Simulation summary

| Crystal | System | Theory | Remark | Result |
|---|---|---|---|---|
| cyclo-C(CH2CH3)CH2CH2CH2CH adsorbed on the Co/Si-terminated CoSi2(110) surface | - | optB88-vdW//rev-vdW-DF2 | the same calculation in rev-vdW-DF2 missed its lab check | adsorption energy (negative if bound) -1.31 eV; formation energy (against CH4(g) and H2(g)) 4.57 eV |
| gallium nitride GaN | lithium–phosphorus defect pair (LiGa–PN), charge -1, spin 1/2, about C3v symmetry, nucleus: Li with 3 N at 1.95 to 1.96 Å, 1 P at 2.37 Å and 3 Ga at 2.69 Å, part of the defect, 2.37 Å from the atom with the most spin | HSE | - | net p spin on the atom (in its PAW sphere) 0.002 electrons |
| hydroxylated alpha-Al2O3 (0001) surface with 15.3 bridging OH groups per square nanometre | reaction O-H* + Ga2Cl6 → O-Ga2Cl5* + HCl (first ligand exchange), 1.37 nm² slab cell | RPBE//r2SCAN+rVV10 | r2SCAN+rVV10 missed its lab check on barriers; a barrierless path may exist; a higher saddle may lie on the way; other bonds change too; the path ends above the lowest product, and the step's own rise may be far lower | overall barrier (largest rise from any state to a later one, desorption included) 1.13 eV |
| bare In0.5Ga0.5As(110) | etch step *Ga + *AsH2 + HBr(g) → *Ga-Br + AsH3(g) (HBr turning AsH2 into AsH3, with its Br going to Ga; once the site has reacted with 2 HBr), 1.46 nm² cell | r2SCAN+rVV10 | its k-points omit Γ, so the gap may be too wide; the alloy is an ordered stand-in | lowest unoccupied level of the slab (after the step, with any gaseous product gone, relative to vacuum) -4.50 eV |
| silylated a-SiO2 (OSiMe3: 2.1 nm⁻², OH: 2.1 nm⁻²) | etch step (*O)3Si(OH) + HCl(g) → (*O)3SiCl + H2O(g) (HCl replacing OH), initial d(Si-O) = 1.60, 1.61, 1.62, 1.65 Å at the reacting Si, 1.62 Å bond broken, cell area 1.45 nm² | HSE06-D3(BJ)//r2SCAN+rVV10 | r2SCAN+rVV10 missed its lab check on barriers; one patch of a glass that a learned potential made; one site of one small amorphous model | activation barrier (from the adsorbed state) 1.31 eV; transition-state energy (relative to the separated reactants) 1.01 eV; reverse barrier (from the adsorbed products) 0.57 eV; overall barrier (largest rise from any state to a later one, desorption included) 1.31 eV |
| a bilayer of GaSe-type Ga2SSe (Se-Ga-Ga-S from the bottom) on ZrS2 in AbC AccA stacking | sites lettered from the bottom, anions in capitals, strained to a common lattice | r2SCAN+rVV10 | not checked against measurements | calculated band gap 0.82 eV |
| reaction Cu(dmap)2* + H* → Cu(dmap)* + Hdmap* on Al-terminated θ-CuAl2(001) precovered with 16.4 H per nm² | 1.83 nm² cell, Hdmap: 1-dimethylamino-2-propanol, dmap: 1-dimethylamino-2-propoxide | harmonic transition-state theory on RPBE//rev-vdW-DF2 | the surface itself rearranges; a bond is so stretched that an adsorbate may be little more than its pieces; the layer rearranges into a higher form than its reference, and a lower one may exist; an adsorbed state may be short-lived; it may split as it lands; the barrier may be far too high, as the path may not begin at the reactant's lowest pose; may include a further rebuilding of the surface; may be too fast, as any rise to the separated fragments isn't counted | log10 of the forward rate constant in s⁻¹ (200 °C, per site at unit coverages) -20.8; log10 of the forward rate constant in s⁻¹ (300 °C, per site at unit coverages) -14.8; log10 of the forward rate constant in s⁻¹ (400 °C, per site at unit coverages) -10.7 |
| hydrolytic cleavage of the silicon–oxygen bond of the low-k organosilicate model compound Si(CH3)(OH)2-OSiH3 by H3O⁺ in aqueous acid | 1 extra explicit H2O, 1 M etchant, associative mechanism | ωB97M-V/SMD//B3LYP-D4 | this method missed its lab check; with so few waters the separated reactants lie too high, so the etchant seems too reactive | electronic energy of the reactant complex relative to the separated reactants -37.3 kJ/mol; electronic energy of the first transition state relative to the separated reactants (Si-O forms and H transfer) 22.3 kJ/mol; electronic energy of the intermediate relative to the separated reactants (adduct) 16.4 kJ/mol; electronic energy of the second transition state relative to the separated reactants (Si-O breaks and H transfer) 22.2 kJ/mol; electronic energy of the product complex relative to the separated reactants -12.2 kJ/mol |
| the gas-phase dissociation Zr(OMe)4(NCMe) → Zr(OMe)3(NCMe) + OCH3 | NCMe: acetonitrile | r2SCAN-D4//ωB97X-D3(BJ) | not checked against measurements | bond dissociation energy at 0 K 3.81 eV |
| oxygen vacancy in amorphous In–Ga–Zn–O (In:Ga:Zn = 1:3:2) | structure 5, 168 atoms per cell | HISS + transition-state theory with r2SCAN prefactors | a learned potential made the glass; not checked against measurements | log10 of the defect's diffusivity in cm²/s (at 100 °C, Fermi level at the conduction band minimum, with trapping at charge 0) -33.2; log10 of the defect's diffusivity in cm²/s (at 200 °C, Fermi level at the conduction band minimum, with trapping at charge 0) -26.3; log10 of the defect's diffusivity in cm²/s (at 300 °C, Fermi level at the conduction band minimum, with trapping at charge 0) -21.8; log10 of the defect's diffusivity in cm²/s (at 400 °C, Fermi level at the conduction band minimum, with trapping at charge 0) -18.7 |
| reaction Hf(CH3NCH2)(N(CH3)2)2(Cp)* → Hf(N(CH3)2)2(Cp)* + CH3NCH2* on Si-terminated HfSi(210) (axes b < c < a) | - | r2SCAN+rVV10//rev-vdW-DF2 | the same calculation in rev-vdW-DF2 missed its lab check; no saddle was found on the path | energy of the proposed path's top above the adsorbed reactant 0.37 eV |
| N_O with added H near the a-Al2O3/a-In3GaZn2O8 interface | within non-crystalline In3GaZn2O8, 2.4 Å from interface no. 1 | HISS | one site in one model; not checked against measurements | binding energy (positive if bound) relative to a free H atom (charge 0 before and after) 4.79 eV; binding energy (positive if bound) relative to a free H atom (Fermi level at the CBM of amorphous In3GaZn2O8) 4.54 eV |
| added Co atom in a-Sc2O3 | in charge state +2, EF = (E_VBM + E_CBM)/2, averaged over the most favourable site per cell | r²SCAN | not checked against measurements; a learned potential made the glass | solution energy (against bulk Co) 0.81 eV; solution energy (against a free Co atom) -3.81 eV |
| a-HfO2 with 6.7 F/nm² | etch step *HfF4 + HCl(g) → *HfF4-Cl + H (on 1 O), where Cl is shared with Hf (HCl splitting its H-Cl bond), initial Hf site coordination: 3 O at 1.96/2.03/2.03 Å + 4 F at 2.16/2.18/2.25/2.43 Å, A_cell = 1.19 nm² | RPBE//r2SCAN+rVV10 | not checked against measurements; a barrierless path may exist; a higher saddle may lie on the way; one patch of a glass that a learned potential made; one site of one small amorphous model; other bonds change too; the product isn't quite the equation's; the saddle covers only a later part of the step; the saddle covers only part of the step; the saddle may be that of another motion; the surface is metastable, as it has a lower form | reverse barrier 0.49 eV |
| cubic Y2O3 | calcium–calcium defect pair (CaY–CaY), charge -1, spin 1/2, on the Y site with 6 O at a mean 2.28 Å and the Y site with 6 O at a mean 2.28 Å, about C1 symmetry, nucleus: Ca with 6 O at 2.30 to 2.49 Å, part of the defect, 2.49 Å from the atom with the most spin | PBEsol on HSE06 geometries | this charge is never the stable one; the isotropic part lacks core polarization | isotropic ⁴³Ca hyperfine coupling a 1.14 MHz; axial ⁴³Ca hyperfine coupling b (A∥ = a + 2b) -0.21 MHz |
| NiCp adsorbed on Al-terminated NiAl(100) | - | rev-vdW-DF2 | this method missed its lab check | formation energy (against Ni(s), CH4(g) and H2(g)) 3.52 eV |